First-principles data

| crystal | symmetry | case | theory | result |
|---|---|---|---|---|
| Mn5Si3-type Y5Si3 | - | substitutional hafnium impurity at the yttrium site (Hf_{Y}) (8-fold site), 1 in 20 | DFT (r2SCAN) | energy of substitution 0.59 eV |
| Ta2AuAl | P4/mmm, #123 | (110) face, 6.0 Å film | DFT-PBEsol | density of states within about 0.2 eV of the Fermi energy 0.864 states/eV per atom |